According to DFT-PBEsol, AgBiBr₆Li₂ in R3, No. 146 has a CBM effective mass of 0.60 m₀.
According to MACE-MPA-0 (machine-learned potential), AlGa₃O₁₀Zn₄ in Fmm2, No. 42 has a cell volume per atom of 11.0 Å3/atom.
At the DFT (LDA) level, SiC in Cmmm (+4.5% shear strain between [010] and [100]) shows an E(ε) − E(0) of 1.223 meV per atom and a shear stress of 0.646 GPa.
At the DFT (LDA) level, Br₆F₃Lu₂Y in C2/m, No. 12 (remark: doubtful: it includes the strain energy of another functional's geometry) shows a formation energy referenced to the Immm phases of YFBr₂ and LuFBr₂ of -0.012 meV per atom.
According to DFT-PBEsol, SrTa2S5O in Cm has a CBM effective mass of 0.76 m₀.
According to DFT-PBEsol, LaIrH6 in R-3m has a computed band gap of 2.35 eV.
According to optPBE-vdW, Au₂Ge₂Sr in I4/mmm, No. 139 has a DOS within ~0.2 eV of E_F of 0.490 states/eV per atom.
According to DFT-HSE06, CoRhTa in P6₃/mmc, No. 194 (+1.5% equibiaxial strain in (0001)) has a lowest ω_opt(Γ) (< 0 if imaginary) of 76.88 cm⁻¹.
At the DFT-HSE06 level, AsNTi₂ in R3m, No. 160 shows a DOS within ~0.2 eV of E_F of 0.143 states/eV per atom.
At the HSE03 level, ordered Ge₀.₁₂₅Si₀.₈₇₅ in I4̄2m, No. 121 (+3% biaxial (001) strain at constant perpendicular cell length) shows a computed band gap of 0.76 eV.
At the DFT-HSE06 level, ordered AlSb₀.₅As₀.₅ in P4/mmm, No. 123 (remark: doubtful: the cell and its end members may not have kept one structure) shows a formation energy referenced to the Fm3̄m phases of AlAs and AlSb of 70.70 meV per atom.
According to EAM (force field), WAl5 in R32 (+3.6% uniaxial strain along [1-100]) (remark: doubtful: it relaxed to a cell whose proportions differ from the given one's by over 8%) has a cell volume per atom of 17.3 Å3/atom.
At the PET-OMat-S (machine-learned potential) level, GdNaSe₂ in R3̄m, No. 166 (-1.6% equibiaxial strain in (0001)) (remark: without LO-TO splitting) shows an ω_max(Γ) of 185 cm⁻¹.
According to PBE0, CsKS in P4/nmm, No. 129 has a computed E_g^dir of 4.158 eV.
At the r²SCAN+D3(BJ) level, Br₃Cl₄IN₄ in P1̄, No. 2 shows a cell volume per atom of 28.5 Å3/atom.
At the vdW-DF3-opt1 level, AgHgBiF6 in P3 shows a CBM effective mass of 2.15 m₀.
According to DFT-r2SCAN, BaPdGa in P4/nmm has a DOS within ~0.2 eV of E_F of 0.620 states/eV per atom, a direction-averaged Drude plasma frequency of 3.481 eV, a Drude plasma frequency for light polarized in the basal plane of 3.859 eV, an intraband plasma frequency ω_p (E ∥ c) of 2.565 eV, a bulk resistivity × MFP, directional mean of 20.91 10⁻¹⁶ Ω m² and a bulk resistivity × MFP, basal plane of 18.13 10⁻¹⁶ Ω m².
According to DFT-PBEsol, Ag₃Cu in I4/mmm, No. 139 has a stiffness matrix element C13 of 114.2 GPa, a stiffness matrix element C33 of 155.4 GPa, a stiffness matrix element C44 of 54.59 GPa, a direction-averaged Drude plasma frequency of 8.927 eV, a Drude plasma frequency for light polarized in the basal plane of 8.851 eV and an intraband plasma frequency ω_p (E ∥ c) of 9.076 eV.
According to DFT-PBEsol, CuMo₆Rh in Pm3̄, No. 200 has a computed band gap of 0.00 eV.
According to PET-OMat-S (machine-learned potential), AuIr₅ in P4/mmm, No. 123 has a cell volume per atom of 15.1 Å3/atom.
At the PET-OMAD-S (machine-learned potential) level, AgBa₂Cu₃O₄ in C2/m, No. 12 (under uniaxial strain of +1% in the [010] direction) shows an E(ε) − E(0) of 0.414 meV per atom and a uniaxial stress (+ tensile, − compressive) of 0.799 GPa.
At the DFT-PBEsol level, CuNiY₂ in Amm2, No. 38 shows a computed band gap of 0.00 eV.
According to DFT-PBEsol, FrTe₂Y in P6₃/mmc, No. 194 has a computed band gap of 1.17 eV.
At the r²SCAN+SOC level, HfAuCu4 in F-43m (at 4 GPa) shows a DOS within ~0.2 eV of E_F of 0.500 states/eV per atom.
At the DFT-HSE06 level, Ba2PbF6 in Immm (-0.8% biaxial strain in the (010) plane) shows a unit cell dimension a of 4.302 Å, a lattice parameter b of 6.165 Å, a unit-cell edge length c of 12.86 Å, a density of 5.803 g/cm^3, a nearest-neighbor distance averaged over all atoms of 2.606 Å and a minimum distance from Pb to its nearest neighbors of 2.581 Å.
At the PET-OMat-S+D3(BJ) (machine-learned potential) level, ordered In₀.₁₂₅Ga₀.₈₇₅P in R3m, No. 160 shows a cell volume per atom of 20.8 Å3/atom.
According to RPA@r²SCAN, Au₂H₂SSe in Cm, No. 8 (remark: doubtful: it includes the strain energy of another functional's geometry) has a formation energy referenced to the Aem2 phases of AuHS and AuHSe of 2.727 meV per atom.
According to PET-OMAD-S (machine-learned potential), Zr2PtPdGe2 in P-6m2 has a cell volume per atom of 16.9 Å3/atom.
According to r²SCAN+rVV10, L12 FePd3 in Pm-3m has a DOS within ~0.4 eV of E_F of 0.697 states/eV per atom, a spin polarisation near the Fermi level of -45.68 % and a highest spin magnetic moment among all atomic sites of 3.566 μ_B. Experimentally, FePd3 (Pm-3m) has an ordered moment of 3.1 μB (Cu3Au type, for Fe, atomically ordered, neutron diffraction).
At the DFT-HSE06 level, NaLiAu2Pb2Te4 in P2 (-1% uniaxial strain along [100]) (remark: without LO-TO splitting) shows an ω_max(Γ) of 204 cm⁻¹.
According to DFT (LDA), Ga₂S₂Te in I4₁md, No. 109 has a cell volume per atom of 24.3 Å3/atom.
According to SevenNet-0 (machine-learned potential), In2Al2PAs3 in R3m has a formation energy of -0.35 eV per atom.